Simulation summary

An O atom (neighbours Ga at 1.80 Å (which has 4 O), Zn at 1.93 Å (4 O), Zn at 1.93 Å (4 O); 2.57 Å from the defect) at an O vacancy holding one H (charge +1; as H on metal; the missing O was bonded to 1 Ga and 2 Zn; nearest metals Ga at 1.6 Å, Zn at 2.0 Å, Zn at 2.1 Å, Zn at 3.4 Å and Ga at 3.6 Å) in reduced-density amorphous InGaZnO4 (ρ = 5.24 g cm⁻³) was studied in LAK on r²SCAN geometries (remark: such values missed their lab check; a learned potential made the glass), where its ¹⁷O quadrupolar coupling constant C_Q equals 5.18 MHz and its quadrupolar asymmetry equals 0.44.
Within DFT-r2SCAN, an O atom (bonded to 2 In and 1 Ga; 2.85 Å from the defect) at an O vacancy (charge +2; the missing O was bonded to 2 In and 1 Ga; nearest metals In at 2.1 Å, In at 2.7 Å, Ga at 3.0 Å, Ga at 3.1 Å and Ga at 3.2 Å) in non-crystalline In-Ga oxide of metal composition In:Ga = 1:1 (remark: such values missed their lab check; a learned potential made the glass; includes a lasting rearrangement of the glass) is found to have a ¹⁷O quadrupolar coupling constant C_Q of 5.87 MHz and a quadrupolar asymmetry of 0.30.
Within r²SCAN with semicore states, an O atom (bonded to 3 In at 2.05 to 2.18 Å) in amorphous mixed oxide of indium, gallium and zinc in the atomic proportions 2:1:1 (quenched structure 2, no defects) (remark: such values missed their lab check; a learned potential made the glass) is found to have a ¹⁷O quadrupolar coupling constant C_Q of 3.44 MHz.
Within DFT-r2SCAN, an O atom (bonded to 2 In and 1 Zn; 2.92 Å from the defect) at an O vacancy holding one H (charge +1; as H on metal; the missing O was bonded to 2 In, 1 Ga and 1 Zn; nearest metals In at 1.8 Å, Zn at 2.2 Å, Ga at 2.2 Å, In at 2.5 Å and Zn at 3.4 Å) in amorphous mixed oxide of indium, gallium and zinc in the atomic proportions 1:3:6 (remark: such values missed their lab check; a learned potential made the glass; includes a lasting rearrangement of the glass) is found to have a ¹⁷O quadrupolar coupling constant C_Q of 3.54 MHz and a quadrupolar asymmetry of 0.85.
Within DFT-r2SCAN, an O atom (bonded to 2 In and 1 Zn; 2.75 Å from the defect) at interstitial H (charge -1; as H on metal; nearest metals In at 1.8 Å, In at 2.1 Å, In at 2.9 Å, In at 2.9 Å and In at 3.2 Å) in amorphous In-Ga-Zn oxide (In:Ga:Zn = 10:1:1) (remark: such values missed their lab check; a learned potential made the glass; usually not the lowest form at this charge) is found to have a ¹⁷O quadrupolar coupling constant C_Q of 4.59 MHz and a quadrupolar asymmetry of 0.70.
Within HSE06 on r²SCAN geometries, an O atom (bonded to 3 Ga; 3.83 Å from the defect) at an O vacancy (charge +2; the missing O was bonded to 2 Ga and 1 Zn; nearest metals Ga at 2.0 Å, Zn at 2.4 Å, Ga at 2.9 Å, Ga at 3.0 Å and Ga at 3.1 Å) in amorphous Ga-Zn oxide (Ga:Zn = 5:1) (remark: such values missed their lab check; a learned potential made the glass; includes a lasting rearrangement of the glass) is found to have a ¹⁷O quadrupolar coupling constant C_Q of 6.10 MHz.
Within LAK on r²SCAN geometries, an O atom (bonded to 2 In and 2 Ga; 3.56 Å from the defect) at an O vacancy holding one H (charge -1; as H on metal; the missing O was bonded to 3 In; nearest metals In at 1.8 Å, In at 1.9 Å, In at 2.1 Å, Ga at 3.5 Å and In at 3.7 Å) in amorphous mixed oxide of indium, gallium and zinc in the atomic proportions 3:1:1 (remark: such values missed their lab check; a learned potential made the glass; it may ionize in a larger cell; metals trap two of the electrons, and in HSE06 such forms are almost never as stable as charge +1) is found to have a ¹⁷O quadrupolar coupling constant C_Q of 3.65 MHz.
An O atom (bonded to 1 In and 2 Zn at 1.94 to 2.17 Å) in amorphous mixed oxide of indium, gallium and zinc in the atomic proportions 1:1:2 (quenched structure 1, no defects) was studied in DFT-r2SCAN (remark: such values missed their lab check; a learned potential made the glass), where its ¹⁷O quadrupolar coupling constant C_Q equals 4.36 MHz and its quadrupolar asymmetry equals 0.17.
An O atom (bonded to 1 Ga and 3 Zn; 2.98 Å from the defect) at interstitial H (charge -1; as H on metal; nearest metals Zn at 1.6 Å, Ga at 2.6 Å, Zn at 2.6 Å, Zn at 3.0 Å and Ga at 3.1 Å) in non-crystalline Ga-Zn oxide of metal composition Ga:Zn = 1:1 was studied in HSE06 on r²SCAN geometries (remark: such values missed their lab check; a learned potential made the glass; usually not the lowest form at this charge), where its ¹⁷O quadrupolar coupling constant C_Q equals -2.22 MHz.
An O atom (bonded to 1 Ga and 3 Zn; 2.95 Å from the defect) at interstitial H (charge -1; as H on metal; nearest metals Zn at 1.6 Å, In at 2.1 Å, Zn at 2.5 Å, Ga at 2.5 Å and Zn at 3.2 Å) in amorphous mixed oxide of indium, gallium and zinc in the atomic proportions 2:1:2 was studied in LAK on r²SCAN geometries (remark: such values missed their lab check; a learned potential made the glass; usually not the lowest form at this charge; includes a lasting rearrangement of the glass), where its ¹⁷O quadrupolar coupling constant C_Q equals -2.08 MHz.
Within LAK on r²SCAN geometries, an O atom (bonded to 1 In and 3 Zn; 2.73 Å from the defect) at interstitial H (charge -1; as H on metal; nearest metals Zn at 1.6 Å, In at 2.1 Å, Zn at 2.6 Å, Zn at 3.2 Å and Zn at 3.2 Å) in non-crystalline In-Zn oxide of metal composition In:Zn = 1:5 (remark: such values missed their lab check; a learned potential made the glass; usually not the lowest form at this charge) is found to have a ¹⁷O quadrupolar coupling constant C_Q of 1.90 MHz.
Within HSE06 on r²SCAN geometries, an O atom (bonded to 3 In and 1 Ga; 3.05 Å from the defect) at an O vacancy holding one H (charge +1; as H on metal; the missing O was bonded to 3 In; nearest metals In at 2.0 Å, In at 2.2 Å, In at 2.2 Å, Ga at 3.0 Å and Zn at 3.1 Å) in amorphous mixed oxide of indium, gallium and zinc in the atomic proportions 4:2:3 (remark: such values missed their lab check; a learned potential made the glass) is found to have a ¹⁷O quadrupolar coupling constant C_Q of 2.84 MHz.
An O atom (bonded to 2 In and 2 Ga; to 1 In and 2 Ga without the defect; 2.63 Å from the defect) at an O vacancy holding one H (charge -1; as H on metal; the missing O was bonded to 1 In and 2 Ga; nearest metals Ga at 1.7 Å, Ga at 1.9 Å, In at 2.0 Å, In at 3.2 Å and Ga at 3.2 Å) in non-crystalline In-Ga oxide of metal composition In:Ga = 3:1 was studied in DFT-r2SCAN (remark: such values missed their lab check; a learned potential made the glass; it may ionize in a larger cell; metals trap two of the electrons, and in HSE06 such forms are almost never as stable as charge +1), where its ¹⁷O quadrupolar coupling constant C_Q equals -2.32 MHz and its quadrupolar asymmetry equals 0.22.
An O atom (bonded to 1 In and 3 Zn; 3.94 Å from the defect) at an O vacancy holding one H (charge +1; as H on metal; the missing O was bonded to 1 In and 3 Zn; nearest metals Zn at 1.9 Å, In at 2.1 Å, Zn at 2.3 Å, Zn at 2.8 Å and Zn at 3.2 Å) in non-crystalline In-Zn oxide of metal composition In:Zn = 1:3 was studied in DFT-r2SCAN (remark: such values missed their lab check; a learned potential made the glass), where its ¹⁷O quadrupolar coupling constant C_Q equals 2.92 MHz and its quadrupolar asymmetry equals 0.64.
Within HSE06 on r²SCAN geometries, an O atom (bonded to 1 In and 2 Ga; 2.87 Å from the defect) at interstitial H (charge -1; as a hydroxyl; nearest metals Zn at 2.4 Å, In at 2.7 Å, In at 2.8 Å, Ga at 2.9 Å and In at 3.1 Å) in amorphous mixed oxide of indium, gallium and zinc in the atomic proportions 2:2:1 (remark: such values missed their lab check; a learned potential made the glass; metals trap two of the electrons, and in HSE06 such forms are almost never as stable as charge +1; the sign means little, as η is near 1) is found to have a ¹⁷O quadrupolar coupling constant C_Q of 5.18 MHz.
Within DFT-r2SCAN, an O atom (bonded to 3 Ga; 3.26 Å from the defect) at interstitial H (charge +1; as a hydroxyl; nearest metals Ga at 2.4 Å, Ga at 2.5 Å, Ga at 2.6 Å, Ga at 2.7 Å and Ga at 3.2 Å) in amorphous Ga2O3 (remark: such values missed their lab check; a learned potential made the glass) is found to have a ¹⁷O quadrupolar coupling constant C_Q of 7.19 MHz and a quadrupolar asymmetry of 0.27.
An O atom (bonded to 3 Zn at 1.89 to 1.94 Å) in amorphous mixed oxide of indium, gallium and zinc in the atomic proportions 1:2:1 (quenched structure 3, no defects) was studied in DFT-r2SCAN (remark: such values missed their lab check; a learned potential made the glass), where its ¹⁷O quadrupolar coupling constant C_Q equals 3.33 MHz and its quadrupolar asymmetry equals 0.43.
Within LAK on r²SCAN geometries, an O atom (bonded to 2 Ga and 1 Zn at 1.83 to 1.94 Å) in amorphous In-Ga-Zn oxide (In:Ga:Zn = 1:3:2) (defect-free, quenched sample 7) (remark: such values missed their lab check; a learned potential made the glass) is found to have a ¹⁷O quadrupolar coupling constant C_Q of 5.28 MHz.
Within LAK on r²SCAN geometries, an O atom (bonded to 1 In and 3 Zn; 3.00 Å from the defect) at interstitial H (charge -1; as H on metal; nearest metals Zn at 1.7 Å, In at 1.8 Å, Zn at 2.6 Å, Ga at 3.2 Å and Zn at 3.2 Å) in amorphous mixed oxide of indium, gallium and zinc in the atomic proportions 1:1:4 (remark: such values missed their lab check; a learned potential made the glass; usually not the lowest form at this charge) is found to have a ¹⁷O quadrupolar coupling constant C_Q of 1.13 MHz.
An O atom (bonded to 1 In, 1 Ga and 2 Zn; to 1 Ga and 2 Zn without the defect; 3.41 Å from the defect) at interstitial H (charge +1; as a hydroxyl; nearest metals Zn at 2.3 Å, Zn at 2.4 Å, Ga at 2.5 Å, In at 2.9 Å and In at 2.9 Å) in amorphous mixed oxide of indium, gallium and zinc in the atomic proportions 2:1:3 was studied in LAK on r²SCAN geometries (remark: such values missed their lab check; a learned potential made the glass), where its ¹⁷O quadrupolar coupling constant C_Q equals -2.55 MHz.
An O atom (bonded to 3 In at 2.12 to 2.26 Å) in amorphous In2O3 (defect-free, quenched sample 3) was studied in DFT-r2SCAN (remark: such values missed their lab check; a learned potential made the glass; the sign means little, as η is near 1), where its ¹⁷O quadrupolar coupling constant C_Q equals 1.69 MHz and its quadrupolar asymmetry equals 0.97.
Within DFT-r2SCAN, an O atom (bonded to 2 In, 1 Ga and 1 Zn; 2.64 Å from the defect) at an O vacancy holding one H (charge -1; as H on metal; the missing O was bonded to 1 In, 1 Ga and 2 Zn; nearest metals Zn at 2.0 Å, In at 2.1 Å, Zn at 2.3 Å, Ga at 2.4 Å and Zn at 2.9 Å) in amorphous mixed oxide of indium, gallium and zinc in the atomic proportions 5:1:6 (remark: such values missed their lab check; a learned potential made the glass; it may ionize in a larger cell; metals trap two of the electrons, and in HSE06 such forms are almost never as stable as charge +1) is found to have a ¹⁷O quadrupolar coupling constant C_Q of 3.19 MHz and a quadrupolar asymmetry of 0.85.